Computed values

compound; space group; case; functional; remark; ideal work of separation to form two relaxed surfaces in the most favorable configuration found with r2SCAN [J/m2]
sodium chloride (NaCl); Fm-3m, no. 225; (211) cleavage, with a stepped cut in a cell of 7.92 × 9.69 Å; HSE06 on r2SCAN geometries; not checked against measurements; 0.754